Simulation summary

formula  symmetry  system  functional  remark  result
In2N6Sc3Y  C2, monoclinic  neutral v(N) center (site 3 of 3), 36-site supercell, all Δμ = 0 relative to the elemental phases  mBEEF  doubtful: it includes the strain energy of another functional's geometry  defect formation energy 3.30 eV
K2Li2PbO4  C2/m  neutral K vacancy, 27-atom cell  AM05  -  net spin magnetisation per cell 1 μ_B; maximum spin magnetic moment on a single atom 0.363 μ_B
GaSe2Y3  Immm, orthorhombic  -  MACE-MPA-0 (machine-learned potential)  -  bulk modulus B0 68 GPa
Sb2Sr2Zn  Cmc21, orthorhombic  (100)-oriented surface, 4.6 Å thin film  HSE06 hybrid DFT  -  computed smallest direct gap 1.623 eV